Simulation summary

Crystal	Space group	Functional	Density by the RPA [g/cm³]	experimental value
orthorhombic NiBaH4	Cmcm, orthorhombic	derived from the RPA on the volume (on r2SCAN's orbitals)	4.86	-
SrTh2H6	P4/nmm	derived from the RPA on the volume (on r2SCAN's orbitals)	7.49	-
ordoñezite (zinc antimonate)	-	derived from the RPA on the volume (on r2SCAN's orbitals)	6.62	density = 6.64 g/cm³ (ordonezite)
Co2IrB	Cmcm	derived from the RPA on the volume (on r2SCAN's orbitals)	12.75	-